Simulation summary

When orthorhombic Sr3CeS7 [Imm2] is calculated with phonons at Γ and the response to a field (r²SCAN+rVV10), the relative permittivity εr (static, AMSET input) is 13.1 and the effective polar phonon energy is 31 meV.
When orthorhombic magnesium hydroxide fluoride (Mg(OH)F) [Pnma] is calculated with phonons at Γ and the response to a field (r²SCAN), the relative permittivity εr (static, AMSET input) is 5.9 and the effective polar phonon energy is 74 meV.
When rhombohedral KLaTe2 [R-3m] is calculated with phonons at Γ and the response to a field (r²SCAN+rVV10), the relative permittivity εr (static, AMSET input) is 11.6 and the effective polar phonon energy is 20 meV.
We ran phonons at Γ and the response to a field (r²SCAN+rVV10) on CuAu-I ordered InGaAs2 and found that its relative permittivity εr (static, AMSET input) is 15.1 and its effective polar phonon energy is 30 meV.
We ran phonons at Γ and the response to a field (r²SCAN+rVV10) on wurtzite GaP [P63mc] and found that its relative permittivity εr (static, AMSET input) is 11.0 and its effective polar phonon energy is 49 meV.
We ran phonons at Γ and the response to a field (r²SCAN+rVV10) on MgSn(BO3)2 [R-3] and found that its relative permittivity εr (static, AMSET input) is 8.0 and its effective polar phonon energy is 71 meV.
When tetragonal BeSiSb2 [I-42d] is calculated with phonons at Γ and the response to a field (r²SCAN+rVV10), the relative permittivity εr (static, AMSET input) is 12.4 and the effective polar phonon energy is 27 meV.
We ran phonons at Γ and the response to a field (r²SCAN) on tetragonal Zn2TeSe [I-42d] and found that its relative permittivity εr (static, AMSET input) is 10.2 and its effective polar phonon energy is 28 meV.
We ran phonons at Γ and the response to a field (r²SCAN) on monoclinic LaCoN3 [C2/m] and found that its relative permittivity εr (static, AMSET input) is 21.0 and its effective polar phonon energy is 33 meV.
We ran phonons at Γ and the response to a field (r²SCAN) on CuAu-ordered CuGaS2 [P-4m2] and found that its relative permittivity εr (static, AMSET input) is 9.9 and its effective polar phonon energy is 38 meV.
We ran phonons at Γ and the response to a field (r²SCAN+rVV10) on orthorhombic SrSnS3 [Pnma] and found that its relative permittivity εr (static, AMSET input) is 16.5 and its effective polar phonon energy is 33 meV.
When Zn2Si2SbAs3 [C2] is calculated with phonons at Γ and the response to a field (r²SCAN+rVV10), the relative permittivity εr (static, AMSET input) is 13.4 and the effective polar phonon energy is 33 meV.
When rhombohedral ZnAlAsS [R3m] is calculated with phonons at Γ and the response to a field (r²SCAN), the relative permittivity εr (static, AMSET input) is 9.8 and the effective polar phonon energy is 39 meV.
We ran phonons at Γ and the response to a field (r²SCAN+rVV10) on Ag2ZnSiTe4 [I-42m] and found that its relative permittivity εr (static, AMSET input) is 11.9 and its effective polar phonon energy is 21 meV.
When rhombohedral Ca3Bi2Te6 [R-3m] is calculated with phonons at Γ and the response to a field (r²SCAN+rVV10), the relative permittivity εr (static, AMSET input) is 28.0 and the effective polar phonon energy is 17 meV.
When tetragonal K5AgI4 [I4/mmm] is calculated with phonons at Γ and the response to a field (r²SCAN+rVV10), the relative permittivity εr (static, AMSET input) is 5.3 and the effective polar phonon energy is 16 meV.
When monoclinic Cd3Te2Se [Cc] (temperature: 600, carriers: holes, doping: 19) is calculated with phonons at Γ and the response to a field (r²SCAN+rVV10), the relative permittivity εr (static, AMSET input) is 10.4 and the effective polar phonon energy is 22 meV.
We ran phonons at Γ and the response to a field (r²SCAN+rVV10) on orthorhombic Mg2CdTeSe2 [Cmc21] and found that its relative permittivity εr (static, AMSET input) is 7.9 and its effective polar phonon energy is 30 meV.
We ran phonons at Γ and the response to a field (r²SCAN+rVV10) on triclinic NbSe2Cl2 [P-1] and found that its relative permittivity εr (static, AMSET input) is 7.0 and its effective polar phonon energy is 31 meV.
We ran phonons at Γ and the response to a field (r²SCAN+rVV10) on monoclinic Bi2ScSe4Cl [C2/m] and found that its relative permittivity εr (static, AMSET input) is 40.8 and its effective polar phonon energy is 20 meV.
We ran phonons at Γ and the response to a field (r²SCAN+rVV10) on clinopyroxene magnesium metagermanate and found that its relative permittivity εr (static, AMSET input) is 8.0 and its effective polar phonon energy is 71 meV.
We ran phonons at Γ and the response to a field (r²SCAN) on orthorhombic Y3GaS6 [Cmc21] and found that its relative permittivity εr (static, AMSET input) is 12.8 and its effective polar phonon energy is 38 meV.
We ran phonons at Γ and the response to a field (r²SCAN) on zircon-type lutetium vanadate [I41/amd] and found that its relative permittivity εr (static, AMSET input) is 11.6 and its effective polar phonon energy is 56 meV.
We ran phonons at Γ and the response to a field (r²SCAN) on Ag4SiO4 [P42/n] and found that its relative permittivity εr (static, AMSET input) is 8.9 and its effective polar phonon energy is 29 meV.